Ga₃AlP₄ (P-43m, #215), Ru interstitial defect, ordered phase of the alloy by DD-RSH-CAM -> nearest-neighbor Ru-Al distance (charge state +2) 2.52 Å, nearest-neighbor Ru-Al distance (charge state +1) 2.49 Å, nearest-neighbor Ru-Al distance (charge state 0) 2.46 Å, nearest-neighbor Ru-P distance (charge state -2) 2.46 Å